First-principles data

Y3ScO6 (space group R-3) was studied in HSE, where its calculated bandgap energy equals 6.22 eV.